Calculated properties

* rhombohedral C3HfNZr3 (R3m), neutral C vacancy (VC) (site 2 of 3), pure-element reservoirs, 32-atom supercell: DFT-PBEsol E_form 1.5 eV
* Mn2SSe (R-3m), neutral Mn vacancy, 28-atom cell, from the pure elements: PET-OMat-S (machine-learned potential) E_form -0.3 eV
* trigonal Ge2Si (P3m1), neutral Si-on-Ge antisite (SiGe) (site 3 of 8), 36-site supercell, μ_Si at the Si-rich limit: DFT-PBE E_form 0.1 eV
* monoclinic O5Ta2 (C2/m), neutral Ta vacancy (VTa), 28-site supercell, μ_O at the O-rich limit: DFT-PBE E_form 8.1 eV
* cubic O3Y2, neutral O vacancy (VO), 40-site supercell, μ_O at the O-rich limit: r2SCAN+D3(BJ) E_form 7.1 eV
* Pb5Sb (R32), neutral Pb-on-Sb antisite, 24-atom cell, Pb-rich: MACE-MPA-0 (machine-learned potential) E_form 0.1 eV
* trigonal HfS3SeSn (P3m1), neutral Sn self-interstitial (Sn_i), pure-element reservoirs, 24-atom supercell: DFT (LDA) (remark: doubtful: it includes the strain energy of another functional's geometry) E_form 0.8 eV
* SnSi4C5 (R3m), neutral Sn-on-Si antisite (site 4 of 4), 40-atom cell, from the pure elements: DFT-PBE (remark: doubtful: it includes the strain energy of another functional's geometry) E_form 2.9 eV
* rocksalt ClNa, neutral Na vacancy (VNa), 32-site supercell, μ_Na at the Na-rich limit: DFT-PBEsol E_form 5.0 eV
* NaCuAs (P63/mmc), neutral Na vacancy, 24-atom cell, from the pure elements: PET-MAD-S 1.6 (machine-learned potential) E_form 2.4 eV
* Be2Si2As3P (Pm), neutral Si vacancy (next to 3 As and 1 P), 32-atom cell, from the pure elements: DFT-PBEsol E_form 2.4 eV
* ZnCdGaAl3O8 (R3m), neutral Al vacancy, 28-atom cell, from the pure elements: DFT-r2SCAN E_form 12.1 eV
* monoclinic Al2Ga2GeO8 (C2/m), neutral O vacancy (VO) (next to 1 Ga and 2 Ge), pure-element reservoirs, 26-atom supercell: MACE-MPA-0 (machine-learned potential) E_form 4.7 eV
* monoclinic Cu2Ga2S3Se (C2), neutral Cu vacancy (VCu), pure-element reservoirs, 32-atom supercell: DFT-PBE (remark: doubtful: it includes the strain energy of another functional's geometry) E_form 0.5 eV
* trigonal Mo7N8Ti (P3m1), neutral Ti-on-Mo antisite (TiMo) (site 1 of 3), pure-element reservoirs, 32-atom supercell: SevenNet-l3i5 (machine-learned potential) E_form -2.5 eV
* W2MoSi6 (C222), neutral Si-on-W antisite, 36-atom cell, from the pure elements: DFT-r2SCAN E_form 5.0 eV